## δ-WN, substitutional Co on the W site, 1 in 18
DFT (PBEsol) results
substitution energy: -0.99 eV

## ordered InSe₀.₅S₀.₅ in Imm2
rVV10 results
mean atomic volume: 29.2 Å³/atom

## chalcopyrite CuGaTe₂, substitutional Pb on the Ga site, 1 in 8
DFT (r2SCAN) results
cell parameter a: 6.076 Å
lattice parameter c: 12.16 Å
average nearest-neighbor distance at the 4-coordinate dopant site: 2.967 Å
relative change in volume per atom: 2.653 %

## MnRh₂Ga in Fm-3m, (1 1 0) facet, 10.6 Å film
DFT (PBEsol) results
work function φ: 4.70 eV

## LaScGa₆ in P4/mmm
r²SCAN+rVV10 results
electronic density of states near the Fermi level (within about 0.4 eV): 0.410 states/eV per atom

## ZrTaCSn in P-3m1
r²SCAN+D3(BJ) results
calculated electronic band gap: 0.00 eV

## Na₃POS₃ in Cmc2₁, neutral O interstitial, 32-atom cell, from the pure elements
hybrid DFT (HSE06) results
E_form: -0.91 eV

## Ca3FeO in Pm-3m
DFT (r2SCAN) results
net magnetization: 0.40 μB per atom

## BC8 Si, (1 1 0) facet, 7.0 Å film, hydrogen-capped
DFT (LDA) results
electron affinity (EA): 3.79 eV

## Hf₄GePN₂ in P-6m2, neutral He interstitial, 32-atom cell, from the pure elements
hybrid DFT (HSE06) results
remark: doubtful: it includes the strain energy of another functional's geometry
E_form: 3.03 eV

## Ti₄Co₇Ge₆ in Im-3m, substitutional Ga on the Ge site, 1 in 12
r²SCAN+rVV10 results
electronic density of states near the Fermi level (within about 0.4 eV): 0.667 states/eV per atom

## In₂GeS in I-42d
DFT (r2SCAN) results
calculated electronic band gap: 0.33 eV

## La₃Pd₄Zn₄ in C2/m
vdW-DF-cx results
electronic density of states near the Fermi level (within about 0.4 eV): 0.550 states/eV per atom

## Zr9Mo4O3 in P63/mmc
DFT (PBEsol) results
electronic density of states near the Fermi level (within about 0.4 eV): 0.697 states/eV per atom
shear modulus (VRH average): 71.50 GPa
VRH Young's modulus: 188.1 GPa
elastic tensor component C11: 262.6 GPa
elastic tensor component C12: 116.6 GPa
elastic tensor component C13: 117.8 GPa

## Ni₂AgCuIn₈ in P422, (1 1 0) facet, 4.6 Å film
DFT (PBEsol) results
surface formation energy: 0.79 J/m²

## NaLiCO3 in P63/mmc
G0W0+BSE results
binding energy of the lowest zero-momentum exciton: 1.651 eV
589 nm refractive index with excitonic contributions included: 1.536